DFT results

Within r2SCAN meta-GGA, the Mn_Pd defect in monoclinic NiPd₂Te₄ (C2/m, #12) (on 1 of 8 sublattice sites) is found to have an a-axis length of 12.99 angstrom, a length of lattice vector b of 4.109 angstrom, a lattice constant c of 6.973 angstrom, an average distance from the dopant site to its 7 nearest neighbors of 2.791 angstrom and a lattice volume change on a per-atom basis of 0.695 %.
The V_H⁰ defect in cubic IrMgNaH₆ (F-43m, #216) (36-atom cell, chemical potentials of the pure elements) was studied in r2SCAN meta-GGA, where its E_f equals 1.52 eV.
A slab model of the (001) surface of Cu₂Pt (thickness ~11 Å, Ni replacing the outermost Cu atoms) was studied in MS1, where its density of states within about 0.2 eV of the Fermi energy equals 0.683 states/eV per atom, its spin polarisation in the vicinity of the Fermi level equals -45.27 % and its maximum local spin moment equals 1.329 μB.
The (010) surface plane of orthorhombic Cu₃ZrHf (Cmcm, #63) (12.6 Å thick) was studied in HSE06 hybrid DFT (remark: doubtful: it includes the strain energy of another functional's geometry), where its E_surf equals 1.86 J m-2.